First-principles data

AlIn2GaSe4, sheet | PBE+D3(BJ) (remark: doubtful: it includes the strain energy of another functional's geometry) | mixing energy relative to isostructural In₃GaSe₄ and Al₃GaSe₄ sheets -6.247 meV per atom
Al5InGa2Se8, sheet | HSE (remark: doubtful: it includes the strain energy of another functional's geometry) | mixing energy relative to isostructural In₃GaSe₄ and Al₃GaSe₄ sheets -5.404 meV per atom
Al₂InGaSe₄, atomically thin sheet | PBE+D3(BJ) (remark: doubtful: it includes the strain energy of another functional's geometry) | mixing energy relative to isostructural In₃GaSe₄ and Al₃GaSe₄ sheets -10.06 meV per atom